Calculations on NbCuSi (#62) with r2SCAN meta-GGA yield a states at the Fermi level of 0.11 per eV per atom. Calculations on Ba2CuZnO2Se2 (#156) with r2SCAN meta-GGA yield a states at the Fermi level of 0.38 per eV per atom. With r2SCAN meta-GGA, we obtain for Zr6Ge2B (#189) a states at the Fermi level of 0.69 per eV per atom. With r2SCAN meta-GGA, we obtain for Ba4GeSb (#62) a states at the Fermi level of 0.13 per eV per atom. With r2SCAN meta-GGA, we obtain for CoCu (#166) a states at the Fermi level of 0.46 per eV per atom. Calculations on Y4FeGa (#2) with r2SCAN meta-GGA yield a states at the Fermi level of 0.67 per eV per atom. With r2SCAN meta-GGA, we obtain for YbP5 (#4) a states at the Fermi level of 0.41 per eV per atom. Calculations on antiperovskite Lu3InN (#221) with r2SCAN meta-GGA yield a states at the Fermi level of 0.37 per eV per atom.